Calculations on NaAgLi$_2$H$_8$N$_4$ (C2) with PET-MAD-S 1.6 (machine-learned potential) (remark: doubtful: the cell and its end members may not have kept one structure) yield an enthalpy of mixing ΔH$_{mix}$ from the Fdd2 end members NaLiH$_4$N$_2$ and AgLiH$_4$N$_2$ of 2.347 meV per atom.